| Compound | Symmetry | System | Theory | Remark | Result |
|---|---|---|---|---|---|
| baddeleyite-type NbNO | P2₁/c | - | PET-MAD-S 1.6 (machine-learned potential) | - | average lattice thermal conductivity at room temperature 19.29 W/m-K; isotopically pure lattice thermal conductivity κ_pure at room temperature, averaged over x, y and z 19.30 W/m-K |
| Au3O2 | R-3m | - | SevenNet-l3i5 (machine-learned potential) | - | volume per atom 18 Å³/atom |
| cubic perovskite SrFeO3 | Pm-3m | - | MACE-MPA-0 (machine-learned potential) | - | wavenumber of the lowest-lying optical phonon at the Brillouin zone centre (negative if imaginary) 129.6 cm-1 |
| BaNi₃Ag₂ | P6/mmm | - | LDA | - | calculated band gap Eg 0.0 eV |
| ordered MgSn₀.₅Si₀.₅N₂ | I4̄2m | - | HSE06 | - | calculated min. direct gap 3.206 eV |
| Pd₄Au₃Al | I4/mmm | - | r2SCAN | - | basal-plane ρe-ph at room temperature 6.315 μΩ-cm; c-axis ρe-ph at room temperature 7.012 μΩ-cm; total EPC strength λ 0.109; mean free path of electrons at room temperature 33.82 nm |
| Ga₆N₂P₃As | P3m1 | (0001) in-plane biaxial strain of +3%, no out-of-plane cell relaxation | PBEsol | without LO-TO splitting | maximum zone-center phonon frequency (no LO-TO splitting) 581 cm-1 |
| SrPt₃Ga₂ | P6/mmm | - | rev-vdW-DF2 | - | C33 263.5 GPa; C44 55.59 GPa; Poisson's ratio (Voigt–Reuss–Hill average) 0.291; aggregate compressional wave velocity VP 4.269 km/s; polycrystalline shear wave velocity 2.319 km/s; Debye temperature from elastic constants 290.2 K |
| Hf3ScTi4As4 | I4mm | on the lattice of Hf3ScTi4P4 | v2-sregTM | - | electronic density of states near the Fermi level (within about 0.4 eV) 0.529 states/eV per atom |
| SrMgAg₂In₂ | C2/m | - | r²SCAN+D4 | - | volume per atom 25 Å³/atom |
| LaRhGa | Amm2 | - | PET-OMat-S (machine-learned potential) | - | Debye temperature from elastic constants 202.9 K |
| Ir₂PdAl₃ | P4/mmm | - | HSE12+SOC | - | electronic density of states near the Fermi level (within about 0.2 eV) 0.130 states/eV per atom |
| Al₂CO (aluminium monoxycarbide) | P4̄m2 | - | r2SCAN | - | volume per atom 11 Å³/atom |
| ordered In₀.₂₅Al₀.₇₅P₀.₇₅Sb₀.₂₅ | R3m | - | r2SCAN | - | wavenumber of the lowest-lying optical phonon at the Brillouin zone centre (negative if imaginary) 49.31 cm-1 |
| GaBNSb | P3m1 | (0001) biaxial strain, ε = +3.6% | TM | doubtful | Drude plasma frequency for light polarized along c 1.738 eV; ρλ product along [001] 88.78 10⁻¹⁶ Ω m² |
| ordered MnSb₀.₂As₀.₈ | Immm | - | PBEsol | - | electronic density of states near the Fermi level (within about 0.2 eV) 0.656 states/eV per atom; spin polarization near the Fermi level -10.04 %; largest local magnetic moment (spin contribution) 3.490 μ_B |